Calculated properties

Q: What does r2SCAN+rVV10 give for epsilon-Zn(OH)2?
A: The bulk modulus is 50 GPa.

Q: What does DFT (r2SCAN) give for Zr2MoPd [Fm-3m, No. 225]?
A: The bulk modulus is 159 GPa.